We ran PBE0-D3(BJ)//ωB97X-D3(BJ) on the gas-phase ion-pair formation e⁻ + InH(NMe2) → InH⁺ + NMe2⁻ + e⁻ (remark: not checked against measurements) and found that its thermochemical threshold energy at 0 K is 8.57 eV.
When aqueous-phase scission of the silicon–nitrogen bond in Si(CH$_{2}$SiH$_{3}$)(OH)$_{2}$-NHSiH$_{3}$ (a molecular model for SiCN) by the OH⁻ ion (3 further explicit waters, etchant at 1 mol/L, associative path) is calculated with B3LYP-D4/C-PCM (remark: this method missed its lab check; ωB97M-V's Si-N barriers are far below those from measured etch rates), the Gibbs energy rise at 25 °C (between the two points that set ωB97M-V's barrier) is 90.1 kJ/mol.